DFT results

C10H18O2 in C2 by r2SCAN+rVV10 -> energy above the hull (EAH) 111 meV atom⁻¹, crystal binding energy relative to isolated atoms 4.41 eV atom⁻¹, calculated density 1.21 g/cm3
Na2AgRuF8 in Cmmm by DFT-r2SCAN -> energy above the hull (EAH) 14 meV atom⁻¹, crystal binding energy relative to isolated atoms 3.75 eV atom⁻¹, calculated density 3.95 g/cm3